DFT results

According to hybrid DFT (HSE06), Pt at an interstitial site (Pt<sub>i</sub>) in LiNbO3-type lithium metatantalate (remark: the guest may have taken a host atom's site) has a d<sub>min</sub>(Pt–O), q = +6 of 1.90 Å, a d<sub>min</sub>(Pt–O), q = +5 of 1.92 Å, a d<sub>min</sub>(Pt–O), q = +4 of 1.99 Å and a d<sub>min</sub>(Pt–O), q = +2 of 2.03 Å.